Computed values

reaction 3 MoO2F2(g) + 2 CH3CH2I(g) → Mo(s) + 2 MoOF3(g) + 4 CO(g) + 5 H2(g) + 2 I(g) by rev-vdW-DF2 (remark: this method missed its lab check, putting depositions too far uphill) → ΔE_el for the reaction 12.22 eV, ΔG_rxn (200 °C, each gas at 1 bar) 5.98 eV, ΔG_rxn (300 °C, each gas at 1 bar) 4.91 eV, ΔG_rxn (400 °C, each gas at 1 bar) 3.84 eV
the reaction Ru(dmbd)(CO)3(g) + 3 H2(g) → Ru(s) + 2 C2H4(g) + 3 CO(g) + 2 CH4(g), dmbd: 2,3-dimethylbutadiene by RPBE//rev-vdW-DF2 (remark: this method missed its lab check, putting depositions too far uphill) → ΔE_el for the reaction 0.81 eV, ΔG_rxn (200 °C, each gas at 1 bar) -1.45 eV, ΔG_rxn (300 °C, each gas at 1 bar) -1.95 eV, ΔG_rxn (400 °C, each gas at 1 bar) -2.43 eV
net deposition reaction MoO2Cl2 (g) + 10 SiH3Cl (g) -> MoSi2 (s) + 6 SiCl2 (g) + 2 SiO (g) + 15 H2 (g) by optB88-vdW//rev-vdW-DF2 (remark: this method missed its lab check, putting depositions too far uphill) → ΔE_el for the reaction 8.28 eV, ΔG_rxn (200 °C, each gas at 1 bar) 0.51 eV, ΔG_rxn (300 °C, each gas at 1 bar) -0.93 eV, ΔG_rxn (400 °C, each gas at 1 bar) -2.39 eV
reaction of IrH(PF3)4 vapor with 2 equiv of O2 gas yielding solid iridium, 4 equiv of POF3 gas and 1/2 equiv of H2 gas by optB88-vdW//rev-vdW-DF2 (remark: this method missed its lab check, putting depositions too far uphill) → ΔE_el for the reaction -9.07 eV, ΔG_rxn (200 °C, each gas at 1 bar) -9.90 eV, ΔG_rxn (300 °C, each gas at 1 bar) -10.06 eV, ΔG_rxn (400 °C, each gas at 1 bar) -10.21 eV
reaction Nb(CH3O)5(g) + 2 SiH4(g) → NbSi2(s) + 5 CO(g) + 23/2 H2(g) by rev-vdW-DF2 (remark: this method missed its lab check, putting depositions too far uphill) → ΔE_el for the reaction 9.20 eV, ΔG_rxn (200 °C, each gas at 1 bar) -0.84 eV, ΔG_rxn (300 °C, each gas at 1 bar) -2.52 eV, ΔG_rxn (400 °C, each gas at 1 bar) -4.22 eV
reaction Rh(MeCp)(chd)(g) + 12 NH3(g) → Rh(s) + 12 HCN(g) + 39/2 H2(g), chd: 1,3-cyclohexadiene by r²SCAN+rVV10//rev-vdW-DF2 (remark: this method missed its lab check, putting depositions too far uphill) → ΔE_el for the reaction 28.35 eV, ΔG_rxn (200 °C, each gas at 1 bar) 11.91 eV, ΔG_rxn (300 °C, each gas at 1 bar) 9.42 eV, ΔG_rxn (400 °C, each gas at 1 bar) 6.88 eV